Computed values

Ra(OH)Br [Pnma]
functional: r2SCAN meta-GGA
Br quadrupolar coupling constant CQ (absolute value): 19.6 MHz
highest nuclear quadrupole resonance frequency of bromine: 11.2 MHz